First-principles data

compound, space group, system, method, result
copper, No. 225, interstitial B at the (111) extrinsic stacking fault, r2SCAN, "QTAIM charge of B at the energetically most favorable site in the fault -0.25 e; d_NN(B), lowest-energy fault site 1.937 Å; Bader charge on B in the bulk-like region far from the fault -0.25 e; nearest-neighbor distance of B far from the fault 1.941 Å; V_rel (far from the fault) 10.3 Å^3"
gallium monoarsenide, No. 216, "B_Ga at the (111) CTB, a rotation twin, charge 0", r2SCAN (VASP), QTAIM charge of B in the site adjacent to the fault plane 0.2 e; closest boron–arsenic contact at the position nearest the plane of the fault 2.170 Å; off-center displacement of B at the site closest to the fault plane 0.01 Å; Bader charge on B in the bulk-like region far from the fault 0.2 e; shortest B–As bond length far from the fault 2.168 Å; B off-site displacement (far from the fault plane) 0.00 Å